Calculated properties

Compound & Space group & System & lab value & Theory & Remark & Result \\
\hline
trigonal ScGe$_{2}$SbSe$_{5}$ & P3m1 & 2D slab, 1-layer-thick film & - & HSEsol & doubtful & conduction band minimum below the vacuum level 4.19 eV \\
monoclinic lutetium niobate (LuNbO$_{4}$) & P2/c & (001) face, film 7.8 angstroms in thickness & - & HSE06@PBE & - & conduction band minimum below the vacuum level 2.95 eV \\
trigonal WSiC$_{2}$(11-20) surface & P3m1 & film 9.3 angstroms in thickness & - & PBEsol & - & γ$_{surf}$ 2.26 J m-2 \\
Sm & R-3m & - & ordered moment = 0.1 μB (rhombohedral, for Sm) & PBE & - & DOS within ~0.2 eV of E$_{F}$ 6.944 states/eV per atom; mean Fermi speed 0.641 10⁵ m/s; spin polarisation in the vicinity of the Fermi level 82.77 %; largest local spin magnetic moment μ$_{spin}$ 5.703 μB \\
ScInN2 & C2/m & (010) surface, 8.0 Å film & - & HSEsol & - & ionization potential (IP) 4.69 eV \\
cubic Y$_{3}$Au$_{3}$Sb$_{4}$ & I-43d & point defect Hg$_\text{Au}$, 16.7% Hg-doped & - & WC & - & calculated largest energy gap near the Fermi level 0.435 eV; calculated E$_{gap}$ (HOMO-LUMO) 0.000 eV \\
orthorhombic ordered Sn$_{0.5}$Ge$_{0.5}$O$_{2}$ & Cmmm & point defect Ge$_\text{Sn}^{×}$, 24-atom cell, μ$_{i}$ = μ$_{i}$(pure element) & - & SevenNet-l3i5 (machine-learned potential) & - & E$_{form}$ 0.23 eV \\
YScAlN3 & P3m1 & S substituting for N (next to 3 Sc and 3 Y), 1 in 12 & - & PW91 & doubtful: it includes the strain energy of another functional's geometry & substitution energy E$_{sub}$ 1.52 eV \\